ordered Cd$_{0.5}$Zn$_{0.5}$Te [Pna2$_1$], -2.4% uniaxial deformation along [001] | DFT-PBEsol | average volume per atom 30.3 Å³/atom